Computed values

Pt3Ir2Rh3 [Immm, no. 71] | r2SCAN | density of states at the Fermi level with spin-orbit coupling 1.21 per eV per atom | cohesive energy E_c including the spin-orbit interaction 5.51 eV/atom
ZnCuPt2La [I-4m2, no. 119] | r2SCAN | zz component of the La electric-field-gradient tensor in its principal axis system 9.06 ×10²¹ V/m² | quadrupole asymmetry parameter for lanthanum 0.00 | magnitude of C_Q(La) 45.1 MHz | La NQR frequency ν_NQR (highest line) 9.67 MHz | zz component of the Cu electric-field-gradient tensor in its principal axis system -0.34 ×10²¹ V/m² | quadrupole asymmetry parameter for copper 0.00
Al2Au4La3 [C2/m, no. 12] | r2SCAN | real permittivity ε′ at 633 nm -6.3 | imaginary relative permittivity (2nk) at 633 nm 15
TaYON2 [Pnma, no. 62] | r2SCAN | zz component of the O electric-field-gradient tensor in its principal axis system 2.30 ×10²¹ V/m² | quadrupole asymmetry parameter for oxygen 0.87 | magnitude of C_Q(O) 1.42 MHz | O NQR frequency ν_NQR (highest line) 0.384 MHz | zz component of the N electric-field-gradient tensor in its principal axis system 2.43 ×10²¹ V/m² | quadrupole asymmetry parameter for nitrogen 0.65
TcSi [P213, no. 198] | r2SCAN | formation energy from the elements -0.52 eV/atom
MoW14Ta [Cmmm, no. 65] | r2SCAN | magnitude of C_Q(Mo) 1.33 MHz | Mo NQR frequency ν_NQR (highest line) 0.394 MHz
C4H18N2O9P2Zn [P-1, no. 2] | r²SCAN+rVV10 | single-crystal elastic constant C45 1.6 GPa | single-crystal elastic constant C46 -0.4 GPa | single-crystal elastic constant C56 1.0 GPa
Rb4GeS4 [P42/nmc, no. 137] | r²SCAN+rVV10 shifted to the HSE06 gap | direct optical absorption onset E_onset at 1 μm⁻¹ 3.99 eV | calculated offset of the absorption onset above the band gap 0.39 eV | direct optical absorption onset E_onset at 10 μm⁻¹ 4.35 eV | direct absorption coefficient at 589 nm 0.00 per μm | limiting efficiency of a 0.5-micrometre-thick solar cell based on the direct absorption spectrum 0.1 %
YAg2Zn2 [C2/m] | r2SCAN | formation energy from the elements -0.24 eV/atom
orthorhombic FeLaO3 [Pnma, no. 62] | r²SCAN+U shifted to the HSE06 gap | refractive index in the long-wavelength limit 2.24 | high-frequency relative permittivity 5.01 | refractive index at 589 nm 2.32 | Δn (long-wavelength limit) 0.028 | birefringence at 589 nm 0.030 | Abbe value 20
GaIn2Y5 [Pbam, no. 55] | r2SCAN | unscreened plasma energy of the conduction electrons 1.78 eV | smallest principal value of unscreened ħω_p 1.53 eV | lowest plasmon frequency 12.55 eV | quasi-static Q_LSPR (−ε_1/ε_2) at 633 nm 0.25 | total solar absorptance of an opaque surface 45 % | T_lum (film thickness 10 nm) 33 %
CrAlGaF6 [C2, no. 5] | r²SCAN+U | single-crystal elastic constant C11 67.7 GPa | single-crystal elastic constant C12 41.3 GPa | single-crystal elastic constant C13 20.0 GPa | single-crystal elastic constant C22 78.7 GPa | single-crystal elastic constant C23 19.1 GPa | single-crystal elastic constant C33 29.6 GPa
Cu2AgNaF8 [I-4, no. 82] | r2SCAN | calculated min. direct gap 0.47 eV
Ga5Al4 [I4/mmm] | r2SCAN | absorptive part of the interband relative permittivity at 0.5 eV 269 | absorptive part of the interband relative permittivity at 0.75 eV 97 | absorptive part of the interband relative permittivity at 1 eV 69 | absorptive part of the interband relative permittivity at 1.25 eV 40 | absorptive part of the interband relative permittivity at 1.5 eV 33 | absorptive part of the interband relative permittivity at 2 eV 18
Mn3Ir [P4/mmm] | r2SCAN | CIELAB lightness L* 82 | CIE 1976 a* coordinate 0.00 | CIE b* 1 | C* 1
TaF5 [C2/m] | r²SCAN+rVV10 | avg. Bader vol. (Ta) 8.8 Å^3 | avg. Bader vol. (F) 14.1 Å^3
AlAg2 [Cm, no. 8] | r2SCAN | formation energy from the elements -0.04 eV/atom
SnRb2I2Cl2 [I4/mmm, no. 139] | r²SCAN+rVV10 | energy above the convex hull 32 meV per atom | E_coh per atom 3.05 eV/atom | density 3.72 g/cc | spin-orbit-corrected formation energy per atom -1.517 eV/atom
VZr3F15 [R-3c, no. 167] | r²SCAN+U | minimum vanadium–fluorine bond distance d_min 1.96 Å | minimum zirconium–fluorine bond distance d_min 2.07 Å
Ru5MnHf6 [Immm, no. 71] | r2SCAN | formation energy from the elements -0.72 eV/atom
Pt6La5Ca [Immm, no. 71] | r2SCAN | formation energy from the elements -1.14 eV/atom
Zr2CaS4 [Cmcm, no. 63] | r2SCAN | zz component of the Ca electric-field-gradient tensor in its principal axis system 2.81 ×10²¹ V/m² | quadrupole asymmetry parameter for calcium 0.60 | magnitude of C_Q(Ca) 2.77 MHz | Ca NQR frequency ν_NQR (highest line) 0.571 MHz | zz component of the Zr electric-field-gradient tensor in its principal axis system -2.54 ×10²¹ V/m² | quadrupole asymmetry parameter for zirconium 0.28
ErTl2F5 [Immm, no. 71] | r2SCAN | energy offset between the first and second valence bands 0.51 eV
Cr4CaC4 [I4/m, no. 87] | r2SCAN | unscreened plasma energy of the conduction electrons 2.19 eV | smallest principal value of unscreened ħω_p 2.05 eV | lowest plasmon frequency 15.68 eV | total solar absorptance of an opaque surface 50 % | T_lum (film thickness 10 nm) 30 % | hyperbolic bandwidth 0.00 eV